- tetragonal Al2PtRh (P4/mmm): DFT-LDA volume 13.5 Å³/atom
- tetragonal Ni14FeMo (P4/mmm), neutral vacancy on the nickel sublattice (VNi) (site 1 of 5), periodic cell with 32 atoms: GGA-PBEsol mean outward shift of the defect site's first shell of neighbours -0.022 Å, largest shift of a host atom 0.038 Å
- orthorhombic FeHfP (Pnma): optB86b-vdW density of states within about 0.4 eV of the Fermi level 0.680 states/eV per atom
- monoclinic ordered Hf0.75Zr0.25Cl2 (Cm): optB88-vdW (remark: doubtful) hole mass (harmonic mean over directions) 0.626 m_e
- HgCd2Te3, (100) surface slab, thickness ≈ 14 Å, indexed as {11-20} in the underlying hexagonal cell, Se substituted for the outermost Te: HLE16 electron affinity 5.30 eV
- cubic HfSeTe(110) surface (F-43m), film thickness 11.0 Å: r²SCAN surface energy 0.41 J/m2
- monoclinic Ca5SrSe6(010) surface (C2/m), film thickness 12.6 Å: r2SCAN+D3(BJ) electron affinity 2.46 eV
- BaAlGeF (P4/nmm), (101) surface, 11.6 Å film: GGA-PBEsol surface energy 0.70 J/m2
- tetragonal NiPd2(001) surface (I4/mmm), film thickness 16.3 Å: r²SCAN work function 4.90 eV
- orthorhombic Sr2CuO3 (distrontium cuprate) (Immm), phosphorus replacing copper (PCu), 1 of 5 replaced: GGA-PBEsol substitution energy -1.55 eV
- MgAu4CuAl2 (R-3m), (10-10) surface, 5.1 Å film: GGA-PBEsol (remark: doubtful: the cells may differ in a second way, such as a distortion that only some of them made, so their differences needn't come from the stated change) surface energy 0.92 J/m2
- trigonal Al2NP (P3m1), neutral vacancy on the nitrogen sublattice (VN) (site 2 of 2), periodic cell with 32 atoms: WC largest spin moment on one atom 0.022 μB
- CdHg2SeTe2 (I-4m2), Bi substituting for Te, 1 in 10: HISS (remark: doubtful: the cell isn't fully relaxed) computed widest gap near the Fermi level 0.377 eV, computed gap between filled and empty levels 0.377 eV, net spin moment of the cell 1 μB, largest spin moment on one atom 0.250 μB
- trigonal CuMgCa (P31m), iron replacing copper (FeCu) (next to 3 Ca and 6 Mg), 1 of 18 replaced: r²SCAN substitution energy 1.32 eV
- tetragonal TiWTa2C4(100) surface (I-4m2), film thickness 8.8 Å: r2SCAN+SOC work function 3.68 eV
- monoclinic Rb2Te5 (C2/m), neutral native rubidium interstitial (Rb_i), 28-atom supercell, Rb-rich conditions: r2SCAN+D3(BJ)+SOC (remark: doubtful: it includes the strain energy of another functional's geometry) formation energy -0.60 eV